We ran r2SCAN+rVV10 on O3(ads) on clean Ru(0001) (coverage 0.99 per nm², reacted: split into 3 × O (on Ru), 2 O-O bonds opened) and found that its shortest bond from adsorbate O to surface Ru is 1.96 angstrom.